Simulation summary

monoclinic InTe2Se [P21/m, No. 11] by r2SCAN with spin–orbit coupling (remark: The undoped crystal's own electrons and holes change the coefficient by 10 μV/K or more up to 10²¹ per cm³ at 300 K, up to 10²¹ at 600 K and up to 10²¹ at 900 K, and the second set's often at heavier doping and lower temperature too. Those values, of which some even have their sign reversed, hang on the overlap, and on giving electrons and holes the same relaxation time. r2SCAN can close a real gap) -> undoped conductivity over relaxation time (best conducting, 300 K) 1200 ×10¹⁸ per Ω m s, undoped conductivity over relaxation time (best conducting, 600 K) 1100 ×10¹⁸ per Ω m s, undoped conductivity over relaxation time (best conducting, 900 K) 1100 ×10¹⁸ per Ω m s, undoped conductivity over relaxation time (second, 300 K) 1100 ×10¹⁸ per Ω m s, undoped conductivity over relaxation time (second, 600 K) 1000 ×10¹⁸ per Ω m s, undoped conductivity over relaxation time (second, 900 K) 1000 ×10¹⁸ per Ω m s
FeB-type LaCu by r2SCAN -> percent change of axes for 1 percent of volume (a) 0.32, percent change of axes for 1 percent of volume (b) 0.38, percent change of axes for 1 percent of volume (c) 0.31